With DFT (PBEsol), we obtain for HfMoPt8 in P-1 (+1.2% uniaxial strain along [001]) a lattice constant a of 4.818 Å, a b lattice parameter of 4.827 Å, a unit cell dimension c of 7.451 Å, a density ρ of 19.78 g cm⁻³, an average distance from each atom to its closest neighbor of 2.742 Å and a shortest Mo nearest-neighbour distance of 2.751 Å.